DFT results

Within GFN1-xTB (tight binding), trigonal TaSi5C6 (space group No. 156) (remark: doubtful: the cell is unstable against strain in DFT) is found to have a bulk modulus of 188 GPa. Within DFT (LDA), hexagonal Mo3InTe3 (space group No. 176) (+3% biaxial strain in the (0001) plane, other dimensions held) is found to have an energy relative to the unstrained cell of 9.213 meV/atom and a mean in-plane stress, positive in tension of 1.893 GPa.